Calculated properties

Na₃PSSe₃ (R3m)
functional: PBEsol0
calculated band gap: 3.00 eV